DFT results

With a mean-field microkinetic model on RPBE//rev-vdW-DF2 (worse than guessing on published processes), we obtain for plasma-free ALD of iridium on (111)-oriented iridium using ethylcyclopentadienyl iridium dicarbonyl and then CH3CH2OH (doses: 10 Pa for 2 s then 100 Pa for 10 s, with 5 s purges) (remark: this model missed its lab check; the precursor already loosens a ligand as it lands; the model has no sink for the precursor's carbon, so any that stays limits growth; no growth of Ir; that may be false, as this functional puts deposition too far uphill) a net Ir growth per cycle (100 °C) of 0.00 atoms/nm².